Simulation summary

am-InGaZnO$_4$, O atom (bonded to 1 Ga and 3 Zn; 2.66 Å from the defect) at an O vacancy (charge 0; the missing O was bonded to 2 In and 2 Zn; nearest metals In at 1.4 Å, Zn at 1.8 Å, In at 2.4 Å, Zn at 2.8 Å and In at 3.8 Å); r²SCAN (remark: not checked against measurements; a learned potential made the glass; with the core hole its sign may differ); O 1s binding energy shift in the initial-state approximation, relative to the O mean in the pristine film: 0.27 eV; initial-state ΔBE(O 1s) vs. the same atom without the defect: 0.44 eV